First-principles data

MgAgSb in F-43m, -1.2% biaxial strain in the (001) plane | DFT-PBEsol | crystal density 6.269 g/cm³ | mean nearest-neighbor separation 2.796 angstrom | minimum first-shell distance around Sb 2.796 angstrom | first-shell Sb bond distance (max.) 2.796 angstrom | out-of-plane strain normal to (001) 1.710 %
Nb4CN3 in Pmm2 | DFT-PBEsol | crystal density 8.201 g/cm³ | mean nearest-neighbor separation 2.214 angstrom
SnGe2WO8 in Cmm2 | DFT-PBEsol | crystal density 7.356 g/cm³ | mean nearest-neighbor separation 1.955 angstrom | lattice parameter a 6.465 angstrom | unit-cell parameter b 6.466 angstrom | lattice parameter c 6.219 angstrom | ⟨d⟩ from the W site to its 6 NNs 1.977 angstrom
Pd2Ge in Pnma | DFT-PBE | crystal density 10.14 g/cm³ | mean nearest-neighbor separation 2.487 angstrom | lattice parameter a 6.488 angstrom | unit-cell parameter b 3.780 angstrom | lattice parameter c 7.622 angstrom | ⟨d⟩ from the Pd site to its 13 NNs 2.909 angstrom [measured: Pd2Ge (Fe2P type, P-62m): density 10.69 g/cm³ (X-ray density)]
Pb2GaSbO6 in P4/mmm | DFT-PBE | crystal density 8.944 g/cm³ | mean nearest-neighbor separation 2.133 angstrom | lattice parameter a 4.002 angstrom | lattice parameter c 8.137 angstrom | ⟨d⟩ from the Sb site to its 6 NNs 1.996 angstrom
RbZn2AsSe in I-4m2 | DFT-PBEsol | crystal density 4.393 g/cm³ | mean nearest-neighbor separation 2.564 angstrom | lattice parameter a 4.497 angstrom | lattice parameter c 13.84 angstrom | ⟨d⟩ from the Zn site to its 3 NNs 2.456 angstrom
VCo2Pb in Fm-3m | DFT-PBE | crystal density 10.87 g/cm³ | mean nearest-neighbor separation 2.652 angstrom | lattice parameter a 6.125 angstrom | ⟨d⟩ from the Co site to its 8 NNs 2.652 angstrom
Sc2YN3 in C2/m | DFT-PBE | crystal density 4.832 g/cm³ | mean nearest-neighbor separation 2.278 angstrom | lattice parameter a 17.10 angstrom | unit-cell parameter b 3.294 angstrom | lattice parameter c 5.719 angstrom | conventional unit-cell parameter β 109.5 degrees
InTe (indium monotelluride) in R3m | PBE+D3(BJ) | crystal density 5.792 g/cm³ | mean nearest-neighbor separation 2.815 angstrom | lattice parameter a 4.306 angstrom | lattice parameter c 25.96 angstrom | ⟨d⟩ from the Te site to its 3 NNs 2.852 angstrom [measured: InTe (tetragonal, I4/mcm): density 6.29 g/cm³]
HfMo5N6 in C2/m | DFT-PBEsol | crystal density 10.21 g/cm³ | mean nearest-neighbor separation 2.155 angstrom | lattice parameter a 14.80 angstrom | unit-cell parameter b 2.877 angstrom | lattice parameter c 5.672 angstrom | conventional unit-cell parameter β 90.14 degrees
Sr2CaMoO6 in Fm-3m | DFT-r2SCAN | crystal density 4.791 g/cm³ | mean nearest-neighbor separation 2.144 angstrom | lattice parameter a 8.265 angstrom | ⟨d⟩ from the Sr site to its 12 NNs 2.926 angstrom
Pt3PdSi4 in Pm | DFT-PBEsol | crystal density 11.27 g/cm³ | mean nearest-neighbor separation 2.424 angstrom | lattice parameter a 5.576 angstrom | unit-cell parameter b 3.567 angstrom | lattice parameter c 5.958 angstrom | conventional unit-cell parameter β 90.09 degrees
GeSb2O6 in R3 | DFT-PBEsol | crystal density 5.640 g/cm³ | mean nearest-neighbor separation 1.980 angstrom | lattice parameter a 5.380 angstrom | lattice parameter c 14.52 angstrom | ⟨d⟩ from the Ge site to its 6 NNs 1.942 angstrom
Pb2TiZrO6 in Pmm2 | DFT-PBE | crystal density 7.480 g/cm³ | mean nearest-neighbor separation 2.039 angstrom | lattice parameter a 4.022 angstrom | unit-cell parameter b 7.965 angstrom | lattice parameter c 4.500 angstrom | ⟨d⟩ from the Zr site to its 6 NNs 2.147 angstrom
KYMo2O6 in P4/mmm | DFT-PBEsol | crystal density 5.744 g/cm³ | mean nearest-neighbor separation 2.106 angstrom | lattice parameter a 3.933 angstrom | lattice parameter c 7.772 angstrom | ⟨d⟩ from the Mo site to its 6 NNs 1.966 angstrom
VW2TaO8 in Cmm2 | DFT-r2SCAN | crystal density 9.161 g/cm³ | mean nearest-neighbor separation 1.956 angstrom | lattice parameter a 6.805 angstrom | unit-cell parameter b 6.838 angstrom | lattice parameter c 5.668 angstrom | ⟨d⟩ from the W site to its 6 NNs 1.998 angstrom
Ti2Pt3SSe9 in P3m1 | PBE+D3(BJ) | crystal density 7.754 g/cm³ | mean nearest-neighbor separation 2.519 angstrom | lattice parameter a 3.665 angstrom | lattice parameter c 26.21 angstrom | ⟨d⟩ from the Ti site to its 6 NNs 2.558 angstrom
CaLaBi2O6 in Fm-3m | DFT-PBE | crystal density 6.743 g/cm³ | mean nearest-neighbor separation 2.384 angstrom | lattice parameter a 8.805 angstrom | ⟨d⟩ from the Bi site to its 6 NNs 2.201 angstrom
LiFeAs2O7 in C2 | DFT-PBE | crystal density 4.021 g/cm³ | mean nearest-neighbor separation 1.768 angstrom | lattice parameter a 6.793 angstrom | unit-cell parameter b 8.430 angstrom | lattice parameter c 4.834 angstrom | conventional unit-cell parameter β 104.4 degrees
Sn2ZrS5Se in P3m1 | PBE+D3(BJ) | crystal density 4.623 g/cm³ | mean nearest-neighbor separation 2.589 angstrom | lattice parameter a 3.679 angstrom | lattice parameter c 17.41 angstrom | ⟨d⟩ from the Sn site to its 6 NNs 2.609 angstrom
Pd5CuSn6 in P-3m1 | DFT-PBEsol | crystal density 9.284 g/cm³ | mean nearest-neighbor separation 2.694 angstrom | lattice parameter a 4.060 angstrom | lattice parameter c 16.39 angstrom | ⟨d⟩ from the Pd site to its 8 NNs 2.727 angstrom
Pb2Si3C2Ge3 in Imm2 | DFT-PBE | crystal density 6.024 g/cm³ | mean nearest-neighbor separation 2.239 angstrom | lattice parameter a 3.119 angstrom | unit-cell parameter b 3.238 angstrom | lattice parameter c 40.43 angstrom | Pb-site bond distance averaged over the first neighbor shell 2.872 angstrom
TiO2 (titanium dioxide) in Fd-3m | DFT-PBEsol | crystal density 1.837 g/cm³ | mean nearest-neighbor separation 1.803 angstrom | lattice parameter a 8.328 angstrom | ⟨d⟩ from the Ti site to its 4 NNs 1.803 angstrom [measured: TiO2 (phase not stated): density 4 g/cm³]
Sc2TaNbO8 in C2 | DFT-PBE | crystal density 6.019 g/cm³ | mean nearest-neighbor separation 1.946 angstrom | lattice parameter a 6.826 angstrom | unit-cell parameter b 10.73 angstrom | lattice parameter c 4.972 angstrom | conventional unit-cell parameter β 131.9 degrees
Sr2ScTaO6 in Pmm2 | DFT-PBEsol | crystal density 6.246 g/cm³ | mean nearest-neighbor separation 2.120 angstrom | lattice parameter a 4.028 angstrom | unit-cell parameter b 8.138 angstrom | lattice parameter c 4.032 angstrom | ⟨d⟩ from the Sc site to its 5 NNs 2.037 angstrom
MnPdF4 in Cmmm, opposite spins on successive (001) layers | DFT-PBEsol | crystal density 4.998 g/cm³ | mean nearest-neighbor separation 1.953 angstrom
zinc-blende GaP in F-43m | DFT-PBEsol | crystal density 4.165 g/cm³ | mean nearest-neighbor separation 2.354 angstrom | lattice parameter a 5.435 angstrom | shortest Ga nearest-neighbor distance 2.354 angstrom [measured: density 4.13 g/cm³ (theoretical density), a = 5.45 Å (zincblende, table headed low temperature)]
fluorite-type PtGa2 in Fm-3m | DFT-PBE (remark: doubtful) | crystal density 10.23 g/cm³
Ta12Pt2AgAl in P2/m | DFT-PBE | crystal density 15.88 g/cm³ | mean nearest-neighbor separation 2.664 angstrom | lattice parameter a 7.362 angstrom | unit-cell parameter b 5.197 angstrom | lattice parameter c 7.368 angstrom | conventional unit-cell parameter β 90.16 degrees
ordered Sb0.5P1.5In in P-6m2 | DFT-PBE | crystal density 5.582 g/cm³ | mean nearest-neighbor separation 2.794 angstrom | lattice parameter a 3.852 angstrom | lattice parameter c 10.29 angstrom | ⟨d⟩ from the P site to its 6 NNs 2.808 angstrom
Al3P2As in Cm | DFT-r2SCAN | crystal density 2.837 g/cm³ | mean nearest-neighbor separation 2.383 angstrom | lattice parameter a 14.53 angstrom | unit-cell parameter b 3.910 angstrom | lattice parameter c 9.329 angstrom | conventional unit-cell parameter β 105.7 degrees
Al4P2AsSb in Pm | DFT-PBE | crystal density 3.216 g/cm³ | mean nearest-neighbor separation 2.437 angstrom | lattice parameter a 7.020 angstrom | unit-cell parameter b 4.062 angstrom | lattice parameter c 7.032 angstrom | conventional unit-cell parameter β 109.3 degrees